First-principles data

rSCAN run on TiGeSi2O8 (P3m1), at 10 GPa (remark: doubtful) finished: conduction-band effective mass = 5.51 mₑ